Calculated properties

HSE06 hybrid DFT predicts that the Al_Zr–N_O complex in HfZrO4 (Pc) (polar orthorhombic phase, Hf and Zr in alternate (001) planes, charge +1, spin 1/2, on the O site with 1 Hf and 2 Zr at a mean 2.11 Å, about C1 symmetry, nucleus: O with 1 Al at 1.92 Å and 2 Hf at 2.06 to 2.13 Å, 2.68 Å from the atom with the most spin) has a ¹⁷O A_iso of -5.07 MHz, an anisotropic part b of the ¹⁷O hyperfine interaction (A∥ = a_iso + 2b) of -3.09 MHz, a ¹⁷O nuclear quadrupole coupling e²Qq/h of 1.91 MHz, a η_EFG of 0.66, a net unpaired spin inside the atomic Voronoi polyhedron of 0.017 electrons and an atomic s spin population ρs (PAW sphere) of 0.001 electrons.
RPBE + harmonic transition-state theory on rescaled r2SCAN geometries and vibrations predicts that Ar migration by the interstitial mechanism in ZrN (Fm-3m) (at rest Ar takes a site of N and pushes that atom out, under 1 bar of Ar, as if the solution stayed dilute and no compound formed) (remark: not checked against measurements; the small cell strains the interstitial, raising its energy; the small cell strains the saddle, raising its energy; one saddle of the network is mostly a move of host atoms, with an assumed prefactor) has a log10 permeability in atoms/(m·s) at 100 °C of -175.7, a log10 permeability in atoms/(m·s) at 400 °C of -90.6 and a log10 permeability in atoms/(m·s) at 800 °C of -51.1.
DFT (PBEsol) predicts that BaF2 (Fm-3m) (fluorite-type structure, in shear on (001) along [100], other stresses relaxed) has a shear stress based on instantaneous area at a shear strain γ of 21% of 5.33 GPa, a shear stress based on instantaneous area at a shear strain γ of 24.5% of 6.12 GPa and a shear stress based on instantaneous area at a shear strain γ of 28% of 6.76 GPa.
TASK gives a Si dangling bond (backed by three C) with N in place of the Si near the interface of SiO2 on the polar faces of 4H-SiC (model 3) (0.7 Å into the 4H-SiC from interface 1, the Si face, (0001), of 4H-SiC against SiO2) (remark: one site in one model; the same calculation in HSE06 missed its lab check) a +1/0 CTL referenced to the 4H-SiC VBM of 0.50 eV and a 0/-1 CTL referenced to the 4H-SiC VBM of 2.65 eV.
r2SCAN+rVV10 on rescaled r2SCAN geometries gives He trapped at a vacancy of O in RuO2 (P42/mnm) (He next to 3 Ru and 1 O, including the vacancy's formation, He taken from He gas, removed O referred to the pure element) (remark: not checked against measurements; run without spin, though r2SCAN would give the crystal moments) an E_sol (no ZPE) of 4.85 eV.
r2SCAN meta-GGA gives an O atom (bonded to 2 In and 2 Ga; to 1 In and 2 Ga without the defect; 3.33 Å from the defect) at an O vacancy holding one H (charge +1; as H on metal; the missing O was bonded to 1 In, 2 Ga and 1 Zn; nearest metals Ga at 1.8 Å, In at 2.3 Å, Ga at 2.8 Å, Zn at 2.9 Å and Zn at 3.2 Å) in In-Ga-Zn oxide (amorphous, 1:4:1 metal atomic ratio) (remark: such values missed their lab check; a learned potential made the glass) an electric quadrupole coupling constant C_Q of the O-17 nucleus of 4.04 MHz and a quadrupolar asymmetry of 0.37.
binary-encounter-Bethe (BEB) theory on G0W0 levels//ωB97X-D3(BJ) gives gaseous GaH(OMe)2 (name: hydridodimethoxogallium) (remark: this method missed its lab check) a peak value of the total electron ionisation cross-section Q_ion of 13.0 Å².
PBEsol on r2SCAN geometries predicts that vacancy-mediated Mg diffusion in Nb4N3 (I4/mmm) (on Nb's site, paired with a vacancy of Nb, rich limits set by the pure elements or spontaneous vacancies, ignoring other compounds) (remark: the same calculation in r2SCAN missed its lab check; diffusion in real samples may be far faster) has a diffusion activation energy at the equilibrium vacancy concentration under Nb-rich conditions of 5.63 eV and a diffusion activation energy at the equilibrium vacancy concentration under N-rich conditions of 3.59 eV.
harmonic transition-state theory on RPBE//rev-vdW-DF2 predicts that Si3H8* → SiH3SiH2SiH2* + H* on CoSi2(111), Si-terminated, 1.3 iPr-amd nm⁻² precoverage (1.49 nm² cell, iPr-amd: N,N'-diisopropylacetamidinate) (remark: the reactant is unbound in this method, so this means little) has a log10(kf/s⁻¹) at 200 °C of -4.9, a log10(kf/s⁻¹) at 300 °C of -2.0 and a log10(kf/s⁻¹) at 400 °C of 0.0.
DD-PBE0 predicts that Cl on O's site in amorphous In-Ga-Zn oxide (In:Ga:Zn = 1:1:4) (at an O site originally bonded to Zn at 1.91 Å, Zn at 1.92 Å, In at 2.08 Å, Fermi level at the conduction band minimum, against ½Cl2 and ½O2) (remark: a learned potential made the glass; not checked against measurements; one site in one model; includes a lasting rearrangement of the glass) has an energy required to form the defect in charge state +1 of 0.86 eV.
r2SCAN+rVV10 gives a zero-bias MIM junction of FE Hf0.5Zr0.5O2(001) (Pca2_1) with V(110) on both sides (8 cation planes thick, ordered alloy, bcc V strained to fit the film, abrupt single-domain model, polarization counted from cubic fluorite, polarized from bottom to top, with one O moved from the film's outermost layer into the electrode at the top interface, one per 79 Å², neutral cell, planes counted from the interface that the polarization points away from) (remark: not checked against measurements) a layer-resolved defect-induced band shift vs. EF (cation layer 1) of 0.00 eV, a layer-resolved defect-induced band shift vs. EF (cation layer 2) of -0.01 eV, a layer-resolved defect-induced band shift vs. EF (cation layer 3) of -0.02 eV, a layer-resolved defect-induced band shift vs. EF (cation layer 4) of -0.02 eV, a layer-resolved defect-induced band shift vs. EF (cation layer 5) of -0.02 eV and a layer-resolved defect-induced band shift vs. EF (cation layer 6) of -0.01 eV.
rev-vdW-DF2 on r2SCAN+rVV10 geometries predicts that the reaction Si-N + HBr → Si-Br + H-N of one molecule with one Si-N bond in a-Hf2Si2O5N2 (at one 1.78 Å bond picked for a low transition state, with the attacked Si bonded to 2 O and 2 N, and the leaving N to 1 Si and 3 Hf at angles of 98°, 112° and 136° to the bond) (remark: barely checked against measurements; a learned potential made the glass; other bonds change too; probably about 0.2 eV too low, to judge by coupled cluster on molecules; the search is unsure in glasses with a metal; the highest of 2 saddles; a higher saddle may lie on the way) has a reaction barrier measured from the free molecule and the empty glass of 2.06 eV.
r2SCAN meta-GGA gives vacancy-mediated Os diffusion in NiSi (Pnma) (on Ni's site, paired with a vacancy of Ni, axes b < a < c, rich limits set by the pure elements or spontaneous vacancies, ignoring other compounds) (remark: this method missed its lab check; diffusion in real samples may be far faster) a diffusion activation energy at the equilibrium vacancy concentration under Ni-rich conditions of 5.09 eV and a diffusion activation energy at the equilibrium vacancy concentration under Si-rich conditions of 4.14 eV.
PBEsol on r2SCAN geometries gives substitutional Li on the Zr site in amorphous Cu50Zr50 (mean over sites) (remark: not checked against measurements; a learned potential made the glass; only 1 site gave a value) an E_f of the substitutional defect relative to bulk Li and bulk Zr of 0.66 eV.
RPBE//r2SCAN+rVV10 predicts that the etch step *ZnF + HF(g) → *ZnF-F + H (on 1 O), where F is shared with Zn and Zn (HF splitting its H-F bond) on wurtzite-phase ZnO(0001) after fluorination, with 5.6 bridging F per nm² (at a site with one Zn that starts bonded to O at 1.93, O at 1.93, O at 1.94 and F at 2.07 Å, 1.08 nm² cell) (remark: not checked against measurements; other bonds change too; the polar slab has an unscreened field) has an energy change for the same dissociation from isolated reactants to the lowest-energy product found, in any bonding arrangement of -0.34 eV.
r2SCAN+rVV10 gives a zero-bias junction of w-Zn0.67Mg0.33O(0001) with Al-terminated RuAl(001) on both sides (8 cation planes thick, ordered alloy with zigzag chains of the rarer cation, CsCl-type RuAl strained to fit the film, abrupt single-domain model, at the interface that the polarization points away from) (remark: not checked against measurements; the electrode is strained by up to 5.9%) a vertical distance between the outermost film cations and the electrode's surface plane of 2.41 Å, a Δz_buckling (first electrode layer) of 0.05 Å, a net charge of the nearer electrode half by Bader partitioning, normalised to interface area of 6.45 e/nm², a mean Bader charge on the outermost oxygen atoms of the film of -1.54 e and a Δz_max of the film's O beyond its outermost cations of 0.64 Å.
r2SCAN molecular dynamics predicts that one impact of a neutral 25 eV He atom on restructured model of amorphous Si3N4 containing NH2 and NH (incident along the normal, aimed at a point 0.1 Å from the highest Si atom, on a line that passes 0.60 Å from H 0.7 Å above the top and 0.66 Å from N at the top, slab at 0 K, depths below the host's highest atom, negative above it) (remark: one trajectory, not a mean; a learned potential made the glass) has a ΔPE at 10.8 fs of 6.12 eV, a ΔPE at 13.3 fs of 3.66 eV, a ΔPE at 23.3 fs of 3.22 eV, a ΔPE at 32.9 fs of 5.06 eV, a ΔPE at 44.9 fs of 6.41 eV and a ΔPE at 54.5 fs of 4.91 eV.
HSE06 hybrid DFT gives the V_Ga–H_i complex in zinc-blende GaP (charge -1, spin 1/2, about Cs symmetry, nucleus: P with 3 Ga at 2.35 to 2.36 Å, with the most spin) (remark: the isotropic part lacks core polarization) an A_iso(³¹P) of 393 MHz and an axial hyperfine parameter b of phosphorus-31 (with A∥ = a + 2b) of 208 MHz.
rev-vdW-DF2//r2SCAN+rVV10 gives the reaction HF(g) → F(surface) + 1/2 H2(g) on (110) face of W carrying half a monolayer of O adatoms in threefold hollows with 2×1 periodicity, following adsorptive uptake of 14.2 F per nm² (1.13 nm² cell) (remark: r2SCAN+rVV10 missed its lab check; a rebuilt layer, which a real surface needn't reach) an integral reaction energy at this coverage, averaged from zero coverage of -0.70 eV.
r2SCAN meta-GGA gives C_O in periclase (MgO) (net spin 0 μB at charge +4 and 1 μB at charge +3) (remark: it has rearranged away from the named sites; one charge is never the lowest (negative U); an unsure charge correction; such energies were too low in their lab check) a vertical luminescence energy for conduction-band electron capture, initial defect charge +4 of 1.59 eV and a vertical hole photoionization energy of the defect in charge state +4 of 4.10 eV.
rev-vdW-DF2 on r2SCAN+rVV10 geometries predicts that the reaction Nb-O + NH3 → Nb-NH2 + H-O of one molecule with one Nb-O bond in amorphous Nb2O5 (at one 2 Å bond picked as typical, with the attacked Nb bonded to 6 O, and the leaving O to 2 Nb at an angle of 148° to the bond) (remark: barely checked against measurements; a learned potential made the glass; other bonds change too; probably about 0.2 eV too low, to judge by coupled cluster on molecules; the search is unsure in glasses with a metal; the attacked bond doesn't fully break) has a reaction barrier measured from the free molecule and the empty glass of 1.49 eV.
r2SCAN meta-GGA predicts that Ar migration by the interstitial mechanism in IrAl (Pm-3m) (remark: not checked against measurements; the real crystal is probably full of vacancies, unlike this ideal one; the small cell strains the interstitial, raising its energy; the small cell strains the saddle, raising its energy) has a classical energy barrier to three-dimensional migration (no ZPE) of 0.45 eV and a migration energy for three-dimensional diffusion including zero-point energy of 0.43 eV.
harmonic transition-state theory on optB88-vdW//rev-vdW-DF2 predicts that the reaction Ir(MeCp)(cod)* + O* → Ir(MeCp)* + cyclo[CH(O)CH2CH2CHCHCH2CH2CH]* on Ir(100) (cod: 1,5-cyclooctadiene) (remark: the same calculation in rev-vdW-DF2 missed its lab check on barriers; the path may rise further; only an estimate, as no saddle converged; further bonds break past the saddle) has a log₁₀(k1/s⁻¹), forward step, per site with θ = 1 for each adsorbed reactant, T = 200 °C of -7.5, a log₁₀(k1/s⁻¹), forward step, per site with θ = 1 for each adsorbed reactant, T = 300 °C of -3.7, a log₁₀(k1/s⁻¹), forward step, per site with θ = 1 for each adsorbed reactant, T = 400 °C of -1.0 and a log10 of the backward rate constant in site⁻¹ s⁻¹ at 300 °C and unit coverages of -28.2.
ωB97X-D3(BJ) gives gaseous AsMe2(OtBu)⁻ (doublet, anion of: (tert-butoxy)dimethylarsine) (remark: the ion is at best metastable) a vibrational zero-point energy of 5.358 eV.
ωB97M-V/SMD//B3LYP-D4 gives the aqueous cleavage of the Si-Si bond of SiF3-SiH2CH3 (a cluster model of carbon-doped silicon) by water (3 further explicit waters, in pure water, associative path) (remark: this method missed its lab check; the change with temperature is unreliable; a lower path may exist) an activation free energy at 80 °C (largest rise from the reactants or any earlier minimum) of 137.8 kJ/mol, a log10 of the per-bond transition state theory rate in s⁻¹ at 80 °C in pure H2O of -7.5, an activation free energy at 160 °C (largest rise from the reactants or any earlier minimum) of 151.5 kJ/mol and a log10 of the per-bond transition state theory rate in s⁻¹ at 160 °C in pure H2O of -5.3.
PBEsol on HSE06 geometries gives the Zr_Y–Zr_Y complex in cubic Y2O3 (charge -1, spin 1/2, on the Y site with 6 O at a mean 2.28 Å and the Y site with 6 O at a mean 2.28 Å, about C1 symmetry, nucleus: Zr with 6 O at 2.16 to 2.26 Å, part of the defect and with the most spin) a net unpaired spin inside the atomic Voronoi polyhedron of 0.392 electrons.
r2SCAN meta-GGA predicts that ZnSe (F-43m) at a substitutional Na doping level of 3.4×10²⁰ cm⁻³ (Zn-site dopant fraction x = 1.56%) (periodic array of neutral dopants, at the undoped r2SCAN lattice, no spin-orbit coupling) (remark: not checked against measurements) has an EV − EF of 0.080 eV and a depth of EF below the CB edge of 1.929 eV.
r2SCAN molecular dynamics gives the recoil ejection of F from the surface of Si(110) with singly terminated top-layer atoms (2.4 per nm² carrying F instead of H, any others keeping H) (kick along the outward normal to the F atom, which has 1 F-Si bond to the surface and is outermost, 1.25 nm² cell at 0 K, one trajectory after a recoil of 7.028 eV) a maximum restoring force on the F atom of 3.57 eV/Å, a displacement of F along the outward surface normal at the maximum restoring force of 0.54 Å, an exit angle relative to the surface normal as the fluorine breaks free of 27 °, an in-plane kinetic energy of F on leaving the surface of 0.20 eV, a slab kinetic energy as the F atom clears the surface of 0.33 eV and a maximum displacement magnitude among slab atoms when the F recoil has just cleared the surface of 0.51 Å.
r2SCAN-D4//rev-vdW-DF2 predicts that solid Cr(C8H11N)(CO)3 (C8H11N has SMILES CN(C)c1ccccc1) (molecular crystal, space group P-1, 4 formula units per primitive cell) (remark: the same calculation in rev-vdW-DF2 missed its lab check on differences between like compounds) has an E_sub (no ZPE or thermal corrections) of 118.5 kJ/mol, a heat of sublimation at 298 K of 112.3 kJ/mol and a D4 dispersion correction to the static sublimation energy of 57.1 kJ/mol.
r2SCAN molecular dynamics gives the recoil ejection of HfF from the surface of rearranged form of amorphous HfO2 with F, then modified (O replaced by 2 F: 1.7 per nm²) (kick along the outward normal to the group HfF as a whole, which has 5 Hf-O and 2 Hf-F bonds to the surface and whose Hf lies 3.35 Å below the highest atom, 1.19 nm² cell at 0 K, one trajectory after a recoil of 18.64 eV) (remark: may be off, as the trajectory didn't conserve energy well; a learned potential made the glass) an emission angle θ with respect to the surface normal as the HfF3O comes clear of 17 °, an in-plane COM kinetic energy of the outgoing HfF3O as it escapes the surface of 0.29 eV, a KE_rot + KE_vib of HfF3O as it clears the surface of 1.62 eV, a substrate kinetic energy as HfF3O escapes from the surface of 2.22 eV and a largest slab-atom displacement at the moment the ejected HfF3O comes clear of 1.37 Å.
DFT (PBEsol) predicts that HfO2 (orthorhombic, Pca21, polar) with 1.56% of the anions replaced by N and 1.56% by F (stress-free, Hf32O62NF cell, uniform polarization reversal through the tetragonal structure) (remark: the same calculation in r2SCAN+rVV10 missed its lab check; real films switch at far lower fields) has an intrinsic coercive field for forward switching, from the steepest slope of the energy path of 19.2 MV/cm and an intrinsic coercive field from the maximum slope of the switching path, backward of 17.8 MV/cm.
harmonic transition-state theory on optB88-vdW//rev-vdW-DF2 predicts that the reaction Al(CH3)3I* + Cu* → Al(CH3)2I* + Cu(CH3)* on Cu(111) (remark: the same calculation in rev-vdW-DF2 missed its lab check on barriers; the path may rise further; only an estimate, as no saddle converged) has a log10 of the backward rate constant in site⁻¹ s⁻¹ at 300 °C and unit coverages of 2.6.